First-principles data

galena (PbS) (space group Fm3̄m), (001) facet, 18.1 Å slab
functional: HSE06@PBE
electron affinity: 3.27 eV
experiment: PbS (Fm-3m): electron affinity = 4.6 eV (300 K)

SrSi, (100) surface slab, around 9 angstroms thick, outermost strontium swapped out for zirconium
functional: PBE
density of states within about 0.2 eV of the Fermi level: 1.240 states/eV per atom